{"compound": "Cd3MgS2Se2", "space_group": "Cmmm", "system": "+0.5% [010] uniaxial strain", "method": "WC", "theoretical band gap [eV]": 0.00}